Computed values

pristine Cu(111) against a β-Si3N4(0001) surface carrying 6.0 OH and 6.0 NH groups per nm², initial uptake of HfCl4 after the inhibitor acetic acid (100 Pa; a full layer wherever it stays), precursor at 10 Pa; transition-state theory on rev-vdW-DF2//r2SCAN+rVV10 (no better than guessing on published processes) (remark: this method missed its lab check on sticking probabilities; first steps on ideal surfaces, not a film's selectivity; the limits are for a further step that takes 1 s or no time; the slab has a lower form; this approach missed its lab check on selectivity; uptake on Cu(111) is rough; uptake on hydroxylated Si3N4 may be too low); lower limit of lg of the ratio of uptake rates, Cu(111) over hydroxylated Si3N4, at 150 °C -0.2; lower limit of lg of the ratio of uptake rates, Cu(111) over hydroxylated Si3N4, at 350 °C -3.3; upper-bound estimate of the decadic logarithm of the uptake-rate ratio of Cu(111) to hydroxylated Si3N4 at 150 °C 9.0; upper-bound estimate of the decadic logarithm of the uptake-rate ratio of Cu(111) to hydroxylated Si3N4 at 350 °C 7.7